First-principles data

crystal; space group; method; remark; bulk modulus B_0 [GPa]
cubic As1 Mo3; Pm-3n; DFT (r2SCAN); -; 250
BrI; Cmcm; rev-vdW-DF2; doubtful: it relaxed to a cell whose proportions differ from the given one's by over 8%; 12
cubic Co1 Nb6 Rh1; Pm-3; DFT (r2SCAN); -; 207
RuAgF6; P-31c; DFT (PBEsol); -; 12
Ba2MgAu6Al; R-3m; PET-OMat-S (machine-learned potential); -; 53
monoclinic Hf3 N8 Sc6 Ti1; Cm; MACE-MPA-0 (machine-learned potential); -; 162
monoclinic Mg1 Pb4 Se5; C2/m; MACE-MPA-0 (machine-learned potential); -; 44
TaRhNi4; F-43m; DFT (PBEsol); -; 263
hexagonal Ga1 Mg1 Pt2; P6₃/mmc; DFT (PBEsol); -; 147
MnGaGe; P4/nmm; DFT (PBEsol); -; 131
tetragonal Ag4 Ti1; I4/m; SevenNet-l3i5 (machine-learned potential); -; 107
orthorhombic Cd6 S1 Se4 Te1; C222; Stillinger-Weber (force field); -; 53